Computed values

a shorted capacitor of wurtzite Al0.86Sc0.14N (0001) between Ru(0001) electrodes, 8 cation planes thick, ordered alloy with zigzag chains of the rarer cation, hcp Ru strained to fit the film, abrupt single-domain model | LDA on r2SCAN+rVV10 geometries (remark: the same calculation in HSE06 missed its lab check) | EC − EF at the interface that the polarisation points away from: 1.56 eV | conduction-band offset from the electrode Fermi level (P toward the interface): 1.85 eV | Schottky barrier for holes ΦBp (P away from the contact): 1.78 eV | φBp at the interface where P points from the film into the electrode: 1.48 eV
reaction Mo(C2H4)(CO)3(g) + e⁻ → Mo(C2H4)(CO)2⁺(g) + CO(g) + 2e⁻ | B2GP-PLYP-D3(BJ)//ωB97X-D3(BJ) (remark: not checked against measurements; a ground state's spin is unsure) | thermochemical threshold Eth(0 K): 9.42 eV
Si (silicon), tantalum substitutional (Ta_Si), charge -1, spin 1, about Td symmetry, nucleus: Si with 4 Si at 2.36 Å, 6.67 Å from the atom with the most spin, mean of 12 alike | r2SCAN on HSE06 geometries (remark: the isotropic part lacks core polarization) | Fermi-contact hyperfine coupling a for silicon-29: -1.70 MHz | axial spin-dipolar term b of the ²⁹Si A-tensor (A∥ = a_iso + 2b): -0.06 MHz
COOH* dissociation into CO* and OH* on Ir(211) | rev-vdW-DF2 | TS C···O distance (bond cleavage): 1.62 Å | rigid-slab imaginary frequency at the first-order saddle point, given as a positive number: 239 1/cm | transition-state net Bader charge of the adsorbate: -0.36 e | zero-point energy correction to the forward activation energy: -0.07 eV
nitrogen-on-oxygen substitutional defect in amorphous indium-gallium-zinc oxide (In:Ga:Zn molar ratio of 10:1:1), O site originally coordinated by Zn (2.03 Å) and three In (2.13, 2.16 and 2.37 Å) | HISS (remark: a learned potential made the glass; not checked against measurements, and a related check on crystals missed; one site in one model) | V_O filling energy per ½N2 (charge 0 vacant, -1 occupied, εF at the CBM, negative if energy is released): 0.37 eV | V_O filling energy per ½N2 (charge +2 vacant, -1 occupied, εF at the CBM, negative if energy is released): 0.38 eV
gas-phase dissociative electron attachment e⁻ + Hacac → CH3C(CH)OH⁻ + CH3CO, parent molecule: acetylacetone (enol) | r2SCAN-D4//ωB97X-D3(BJ) (remark: not checked against measurements) | thermochemical threshold Eth(0 K): 3.64 eV
low-density amorphous InGaZnO4 (5.53 g/cm³), O atom (bonded to 1 In and 3 Zn; 3.07 Å from the defect) at an O vacancy holding two H (charge 0; as two H on metals; the missing O was bonded to 2 In and 1 Zn; nearest metals In at 2.0 Å, Zn at 2.1 Å, In at 2.1 Å, Zn at 3.6 Å and Zn at 3.6 Å) | HSE06 on r2SCAN geometries (remark: such values missed their lab check; a learned potential made the glass; the sign means little, as η is near 1) | nuclear quadrupole coupling constant C_Q of ¹⁷O: -3.27 MHz
amorphous oxide with a metal composition of In:Ga:Zn = 4:2:3, O atom (neighbours Ga at 1.88 Å (which has 4 O), In at 2.05 Å (5 O), In at 2.06 Å (5 O); 2.43 Å from the defect) at an O vacancy (charge 0; the missing O was bonded to 3 In and 1 Zn; nearest metals Zn at 1.8 Å, In at 2.1 Å, In at 2.6 Å, In at 2.7 Å and Ga at 3.1 Å) | r2SCAN with a full core hole (remark: such values missed their lab check; a learned potential made the glass) | O K-edge XANES onset shift (same atom, with defect minus without): -0.25 eV | centre-of-gravity shift of the O K-edge absorption spectrum with respect to the same atom in the defect-free cell: 0.20 eV